cesium potassium iodide (CsK2I3) (space group P-3m1), at the lattice parameters of RbK2I3; PBEsol; calculated band gap: 3.90 eV